[HSE06 on r2SCAN geometries] amorphous InGaO_x (In/Ga = 1/2), O atom (bonded to 1 In and 2 Ga at 1.83 to 2.08 Å), quenched sample no. 4, free of defects (remark: such values missed their lab check; a learned potential made the glass): quadrupole coupling C_Q of ¹⁷O = 5.93 MHz